Calculated properties

When HfMoCN (P3m1) is calculated with TPSS, the electronic density of states near the Fermi level (within about 0.2 eV) is 0.355 states/eV per atom and the mean Fermi speed is 3.932 10⁵ m/s. We ran r²SCAN on SnGeSi (Imm2) (uniaxial [100] strain of +3%) and found that its strain energy is 7.347 meV atom⁻¹ and its uniaxial stress (+ tensile, − compressive) is 3.066 GPa. When ordered Rb₀.₅Li₀.₅TaO₃ (Pmm2) (uniaxial [100] strain of +2%) is calculated with GGA-PBEsol, the strain energy is 5.217 meV atom⁻¹ and the uniaxial stress (+ tensile, − compressive) is 6.694 GPa. We ran PET-OMat-S (machine-learned potential) on BiFe2AlO6 (R3) (-0.8% biaxial strain in the (0001) plane) and found that its volume is 11.3 Å^3/atom.